First-principles data

At the r2SCAN-L level, Mo3 V4 [R-3m, #166] shows an average DOS within approximately ±0.4 eV of the Fermi level of 0.995 states/eV per atom.

According to PBEsol, B1 C3 Hf4 [Pm-3m, #221] has an average DOS within approximately ±0.4 eV of the Fermi level of 0.256 states/eV per atom.